We ran r²SCAN on Ba2Mg2Zn15 (space group R-3m) and found that its reflectance (450 nm) is 75 %, its reflectance (550 nm) is 74 %, its reflectance (633 nm) is 74 % and its reflectance (650 nm) is 73 %.